First-principles data

formula	symmetry	theory	result
Au14AgGe	Amm2	r²SCAN	mean Bader basin volume (Ag) 15.4 Å³; mean Bader basin volume (Au) 17.9 Å³; mean Bader basin volume (Ge) 15.3 Å³
Y4Al4O11	P1	r²SCAN	gap slope with pressure -1.6 meV/GPa; calculated gap slope with log volume 0.29 eV; calculated least direct gap slope with log volume 0.05 eV; hydrostatic bulk modulus 184 GPa